* NbVCu₂Ge₄ [#99]: DFT (PBEsol) DOS near E_F (about ±0.4 eV) 0.318 states/eV per atom
* Y₂HfRh₂ [#127], (1 0 0) slab, film thickness 6.9 Å: DFT (PBEsol) E_vac − E_F 3.41 eV
* Ca₂Sc₂AlZn₇ [#6], distant dopant pair: DFT (PBEsol) (remark: doubtful: the average over energy may be far from the value at the Fermi level itself, and can even change the other way) DOS near E_F (about ±0.4 eV) 0.578 states/eV per atom
* HfNiGe₂ [#129]: DFT (PBEsol) formation energy -0.59 eV per atom
* Co8Al [I4/mmm], (101) surface, 9.4 Å film: DFT (PBEsol) E_vac − E_F 4.49 eV
* Rb₂MgCl₂Br₂ [#139], (1 0 0) slab, film thickness 10.0 Å: r2SCAN meta-GGA specific surface energy 0.23 J/m²
* CsIrS₂ [#194], neutral Cuᵢ, calculated in a cell of 32 atoms: r2SCAN meta-GGA maximum host-atom displacement Δr_max 0.637 angstrom
* Co₂Ni₃ [#12]: MEAM (force field) elastic-constant Debye temperature T_D 475.5 K
* CsH₂SI [#11], Se_I, 1 in every 6 substituted: DFT (PBEsol) theoretical largest energy gap near the Fermi level 3.046 eV, theoretical highest occupied to lowest unoccupied eigenvalue gap 0.121 eV
* ZrTiTaGe2 [Cmmm]: r2SCAN meta-GGA compression modulus 158 GPa
* MgZnO2 [Pmc21], (010) surface, 5.6 Å film: HSE06@PBE valence band maximum below the vacuum level 6.81 eV
* Rh₅PtNi₂ [#8]: HSE06 hybrid DFT DOS near E_F (about ±0.4 eV) 0.626 states/eV per atom, spin polarisation near the Fermi level -7.75 %, highest spin magnetic moment among all atomic sites 1.372 μ_B